Simulation summary

crystal, symmetry, case, theory, remark, result
tetragonal strontium hafnium oxide, -, "point defect Mo(Sr), substituted fraction x = 1/8", DFT (r2SCAN), doubtful: the cell's symmetry or starting geometry may have kept it from a lower structure, "⟨d_NN⟩ (dopant site, 8-fold coordination) 2.722 Å"
CaInCl3, Cmcm, "Pb substituting for In, 1 in 6", r²SCAN+rVV10, doubtful: the result may have an error that comes from the set-up or the analysis, "⟨d_NN⟩ (dopant site, 8-fold coordination) 3.277 Å"
indium monoantimonide-IV, Cmcm, "point defect Ru(In) (site 1 of 2), substituted fraction x = 1/12", DFT-PBEsol, -, "⟨d_NN⟩ (dopant site, 8-fold coordination) 2.886 Å; volumetric strain based on volume per atom -2.158 %"
fluorite-type nickel disilicide, -, "point defect Ta(Ni), substituted fraction x = 1/8", DFT (r2SCAN), -, "⟨d_NN⟩ (dopant site, 8-fold coordination) 2.517 Å; volumetric strain based on volume per atom 4.707 %"
MnCo3Ga4, P4/mmm, "Ir substituting for Co (8-fold site), 1 in 12", DFT (r2SCAN), doubtful, "⟨d_NN⟩ (dopant site, 8-fold coordination) 2.552 Å"
Sc6Ru5Fe, C2/m, "point defect Os(Ru) (site 1 of 3), substituted fraction x = 1/10", DFT (r2SCAN), -, "⟨d_NN⟩ (dopant site, 8-fold coordination) 2.767 Å; volumetric strain based on volume per atom 0.097 %"
Fe13Ge3, Pm-3m, "Cu substituting for Ge, 1 in 6", DFT (r2SCAN), -, "⟨d_NN⟩ (dopant site, 8-fold coordination) 2.487 Å; volumetric strain based on volume per atom -0.071 %"
diplatinum silicide, I4/mmm, "point defect Mn(Si), substituted fraction x = 1/8", DFT (r2SCAN), -, "⟨d_NN⟩ (dopant site, 8-fold coordination) 2.549 Å"
Mn3Si, Fm-3m, "Zn substituting for Mn (next to 8 Mn), 1 in 24", DFT (r2SCAN), "doubtful: the cells may be in different spin or electronic states, so their differences needn't come from the stated change", "⟨d_NN⟩ (dopant site, 8-fold coordination) 2.421 Å"
NbTe4, C2/c, "Ba substituting for Nb, 1 in 6", DFT-PBEsol, -, "⟨d_NN⟩ (dopant site, 8-fold coordination) 3.553 Å; volumetric strain based on volume per atom 6.404 %"
purple plague (gold dialuminide), Fm-3m, "point defect Hf(Au), substituted fraction x = 1/16", DFT (r2SCAN), -, "⟨d_NN⟩ (dopant site, 8-fold coordination) 2.880 Å; volumetric strain based on volume per atom 0.750 %"
B2 VRu, Pm-3m, "Fe substituting for V, 1 in 16", DFT (r2SCAN), -, "⟨d_NN⟩ (dopant site, 8-fold coordination) 2.635 Å"
RuBi2O6, C2/m, "point defect Ge(Bi) (8-fold site), substituted fraction x = 1/8", DFT (r2SCAN), -, "⟨d_NN⟩ (dopant site, 8-fold coordination) 2.421 Å; volumetric strain based on volume per atom 1.947 %"
BaPd3Ga4, P4/mmm, "point defect Au(Pd) (8-fold site), Au doping level: 16.7%", DFT (r2SCAN), -, "⟨d_NN⟩ (dopant site, 8-fold coordination) 2.665 Å; volumetric strain based on volume per atom 1.574 %"
Ru6NiCu2Al5, P4mm, "point defect Fe(Ru) (site 3 of 6), Fe doping level: 8.33%", DFT (r2SCAN), "doubtful: the cells may be in different spin or electronic states, so their differences needn't come from the stated change", "⟨d_NN⟩ (dopant site, 8-fold coordination) 2.571 Å; volumetric strain based on volume per atom 0.151 %"
Pd4Si, Fdd2, "point defect Ge(Si), Ge doping level: 25%", DFT (r2SCAN), -, "⟨d_NN⟩ (dopant site, 8-fold coordination) 2.579 Å; volumetric strain based on volume per atom -0.819 %"
Pd2NiZn, Fm-3m, "point defect Au(Pd), substituted fraction x = 1/16", DFT (r2SCAN), -, "⟨d_NN⟩ (dopant site, 8-fold coordination) 2.621 Å"
pyrochlore-type lanthanum zirconium oxide, -, "point defect Sc(La), substituted fraction x = 1/8", hybrid DFT (HSE06), doubtful: the result may have an error that comes from the set-up or the analysis, "⟨d_NN⟩ (dopant site, 8-fold coordination) 2.545 Å"